First-principles data

formula, functional, remark, zero-frequency dielectric constant
melt-quenched amorphous Hf0.52Al0.32Zr0.16Ox, r2SCAN meta-GGA, a learned potential made the glass, 15.7
melt-quenched amorphous HfSiOx (Hf:Si = 59:41), r2SCAN meta-GGA, a learned potential made the glass, 11.5
melt-quenched amorphous hafnium aluminum zirconium oxynitride (Hf0.52Al0.39Zr0.09O0.884N0.614), r2SCAN meta-GGA, a learned potential made the glass, 16.8
amorphous Hf82La13Si5 oxide, r2SCAN meta-GGA, a learned potential made the glass, 18.9